1. SnSb3Te6 (space group Cm): r2SCAN+rVV10 ρ × λ (worst axis) 70.9 ×10⁻¹⁶ Ω m²